| crystal | case | method | remark | Bi 4f core-level binding energy shift relative to substitutional Bi on the Si site in charge state +1 [eV] | final-state contribution to the Bi 4f core-level shift relative to Bi on the Si site in charge state +1 [eV] |
|---|---|---|---|---|---|
| c-Si | Bi–N defect pair (Bi_Si–N_i), charge +2, atom: Bi with 4 Si at 2.64 to 2.77 Å, part of the defect | r2SCAN ΔSCF | such values missed their lab check, which had only other elements; one k-point can split like atoms by about 0.3 eV; the frozen core may make Bi's shifts too large; less sure, as charge may have moved towards the hole | 0.24 | -0.09 |